Simulation summary

Formula & Space group & Case & Functional & Remark & Result \\
\hline
3C-elemental silver & - & -0.75% biaxial strain in the (111) plane & LAK & doubtful: the k-mesh, or the interpolation on it, may be too coarse & E(ε) − E(0) 1.119 meV/atom; average in-plane stress (tensile positive) -1.221 GPa \\
silver tricyanomethanide (AgC4N3) & Ima2, no. 46 & +1.6% biaxial strain in the (010) plane, other dimensions held & MACE-MPA-0+D3(BJ) (machine-learned potential) & - & E(ε) − E(0) 2.760 meV/atom; average in-plane stress (tensile positive) 1.774 GPa \\
La2Cu2AlInGa4 & Pmm2 & -0.75% biaxial strain in the (100) plane & MACE-MPA-0 (machine-learned potential) & - & E(ε) − E(0) 1.004 meV/atom; average in-plane stress (tensile positive) -1.069 GPa \\
Sr3Al3Si2SbO14 & P321, no. 150 & +1.5% biaxial strain in the (0001) plane, other dimensions held & MACE-MPA-0 (machine-learned potential) & - & E(ε) − E(0) 3.984 meV/atom; average in-plane stress (tensile positive) 3.138 GPa \\
InGaAl3P5 & R3m, no. 160 & +1.2% biaxial strain in the (0001) plane & GFN1-xTB (tight binding) & - & E(ε) − E(0) 2.772 meV/atom; average in-plane stress (tensile positive) 1.614 GPa \\
Zn4P6N12S & I-43m, no. 217 & -4.5% uniaxial strain along [111], other dimensions held & GGA-PBEsol & - & E(ε) − E(0) 22.94 meV/atom; axial stress under uniaxial loading (tensile positive) -13.34 GPa \\
ZrPt7 & Fm-3m, no. 225 & -1.5% uniaxial strain along [111] & GFN1-xTB (tight binding) & - & E(ε) − E(0) 0.541 meV/atom; axial stress under uniaxial loading (tensile positive) -0.813 GPa \\
SnS & P21/m & -1.5% biaxial strain in the (010) plane & r²SCAN & - & E(ε) − E(0) 1.760 meV/atom; average in-plane stress (tensile positive) -0.714 GPa \\